Simulation summary

| formula | symmetry | system | theory | surface energy per unit area [J m⁻²] |
|---|---|---|---|---|
| PbS | Cmcm | (010) surface, ending in Pb over S | r2SCAN+rVV10 | 0.25 |
| In4As3Te | I-42m | (001) surface, half a layer of As termination above 2 In | r2SCAN+rVV10 | 0.61 |
| TaH | Cccm | (110) surface, half a layer of Ta termination above TaH2 | r²SCAN | 2.53 |
| Pd2Ta | Immm | (011) surface, Pd termination above Ta | r²SCAN | 2.47 |